First-principles data

When orthorhombic BaSrHgBi2 intermetallic (space group Ima2, orthorhombic) is calculated with revTPSS (remark: doubtful: it includes the strain energy of another functional's geometry), the excess enthalpy over a mechanical mixture of Ibam Ba2HgBi2 and Ibam Sr2HgBi2 is 7.560 meV/atom. When monoclinic Ba3SrHg2Bi4 intermetallic (space group Cm, monoclinic) is calculated with PBE (remark: doubtful: it includes the strain energy of another functional's geometry), the excess enthalpy over a mechanical mixture of Ibam Ba2HgBi2 and Ibam Sr2HgBi2 is 5.736 meV/atom.